| Crystal | Space group | Functional | Volume [Å^3/atom] |
|---|---|---|---|
| Al2GaS3 | C2/m, No. 12 | r2SCAN+D3(BJ) | 22 |